First-principles data

With MACE-MPA-0 (machine-learned potential), we obtain for Hf2Mg3N6Ti (100) (C2/m) (19.8 Å thick layer) a surface formation energy of 1.2 J m⁻². With vdW-DF, we obtain for a Re_Ru center in Ba3LaO9Ru2 (P63/mmc) (1-in-4 replacement) (remark: doubtful: the moment doesn't fit the electron count, so bands are partly filled on this k-mesh) a cell spin magnetic moment of 3.92 μB and a largest local magnetic moment (spin contribution) of 0.960 μB. Calculations on a V_Y^0 center in As2CaNi2Y (P63/mmc) (vs. pure elements, 36 atoms/cell) with r2SCAN+rVV10 yield a formation energy E_f of 5.1 eV. With DFT (PBEsol), we obtain for ordered In0.5Al0.5P0.5As0.5 (P2221) an atomic volume of 24 Å³ per atom.